Computed values

* C21H14BrFO2S (P-1): r2SCAN+rVV10 shifted to the HSE06 gap onset of direct absorption at 1 per μm 3.34 eV, calculated onset above band gap 0.04 eV, onset of direct absorption at 10 per μm 3.47 eV, direct absorption at 589 nm 0.00 per μm, efficiency of an ideal solar cell 0.5 μm thick by direct absorption 2.1 %
* Ba2CaWN4 (Fddd): DFT-r2SCAN calculated least direct gap slope with log volume -0.40 eV, hydrostatic bulk modulus 83.3 GPa
* Y6CoPt2 (P21/c): DFT-r2SCAN field gradient Vzz (Co) 1.09 ×10²¹ V/m², field gradient's asymmetry (Co) 0.81, quadrupole coupling size (Co) 11.0 MHz, highest NQR line (Co) 2.20 MHz
* Mg2PtIrO8 (Cmmm): DFT-r2SCAN magnetic moment 0.00 μB per atom
* Ti3SnCN (P-3m1): DFT-r2SCAN nearest neighbours (Ti–C) 2.09 Å, nearest neighbours (Ti–N) 2.09 Å, nearest neighbours (Ti–Sn) 2.93 Å
* Nb3PdAg (I4mm): DFT-r2SCAN nearest neighbours (Nb–Pd) 2.77 Å, nearest neighbours (Nb–Nb) 2.80 Å, nearest neighbours (Pd–Ag) 2.81 Å
* RbPSe6 (Pca21): r2SCAN+rVV10 electron effective mass 2.90 electron masses
* Zr6CoPd (I4/mmm): DFT-r2SCAN nearest neighbours (Zr–Co) 2.85 Å, nearest neighbours (Zr–Pd) 2.85 Å, nearest neighbours (Zr–Zr) 3.14 Å